First-principles data

When tetragonal ordered BaMg0.5Zn0.5As2 (I-4m2) is calculated with r2SCAN+rVV10, the ΔEf is -0.93 eV per atom.
When Ba3Pt2Sb4 (C2/m) is calculated with r2SCAN+rVV10, the Sb 5p orbital occupancy per atom is 4.0 and the band center ε_5p − EF of occupied Sb states is -2.86 eV.